Simulation summary

At the r2SCAN level, Ca2OsIO6 in #12 shows an E_hull of 36 meV/atom, a cohesive energy Ec of 4.94 eV/atom, a theoretical density of 5.53 g/cm3 and a formation energy E_f calculated with spin–orbit coupling (SOC) of -1.884 eV/atom.

At the r2SCAN level, the scandium aluminum boride Sc2AlB6 in #191 shows a L* (CIELAB colour) of 64, a CIELAB a* of -3, a CIELAB b* of -5 and a C* (CIELAB color) of 6.

According to r2SCAN, KNaEuNbO5 in #129 has an effective mass of electrons in the (001) plane of 8.9 m_0.

At the r2SCAN level, the Zr-W-Mo compound ZrWMo in #74 shows an avg. Im ε_inter for λ from 800 to 2500 nm of 33.

At the r2SCAN level, CeHO in #166 shows a volume of 14.9 Å³ per atom.

According to r2SCAN, the Ca-Zn-Ga compound Ca4Zn2Ga in #166 has an imaginary part of the interband dielectric function at 0.5 eV of 66, an imaginary part of the interband dielectric function at 0.75 eV of 53, an imaginary part of the interband dielectric function at 1 eV of 49, an imaginary part of the interband dielectric function at 1.25 eV of 24, an imaginary part of the interband dielectric function at 1.5 eV of 18 and an imaginary part of the interband dielectric function at 2 eV of 7.4.

According to r2SCAN, orthorhombic perovskite lanthanum chromite has an AFM ordering temperature (TN) of 219 K, a magnetic transition temperature (MFA) of 308 K, a Curie-Weiss temperature θCW of -331 K, a bandwidth of spin-wave excitations of 56 meV and a maximum spin-wave velocity of 19 km/s. As measured, LaCrO3 (Pnma) has a Néel temperature of 295 K and a Curie-Weiss temperature of -600 K (very approximate, Curie-Weiss law poorly obeyed).

At the r2SCAN+U+rVV10 level, the thallium silver cobalt bromide TlAgCoBr4 in #82 shows an average spin moment per Co atom including induced moments of 3 μ_B.